Simulation summary

MACE-MPA-0 (machine-learned potential) predicts that FePd [R-3m] has a volume of 14.1 A^3/atom.

LAK gives NTi an electronic density of states near the Fermi level (within about 0.4 eV) of 0.400 states/eV per atom.

HSEsol gives neutral antisite Sn on the Ti sublattice in Se6Sn2Ti [P-3m1] (36-atom cell) a calculated highest occupied to lowest unoccupied eigenvalue gap of 0.100 eV.

r²SCAN predicts that a neutral Pt vacancy in CaF2-type Al2Pt (24-atom cell) has a mean radial displacement of the defect's first coordination shell (positive outward) of 0.056 angstrom and a greatest distance moved by any host atom of 0.056 angstrom.